1. Ga2AlP2As (Imm2): GGA-PBEsol formation energy -0.42 eV/atom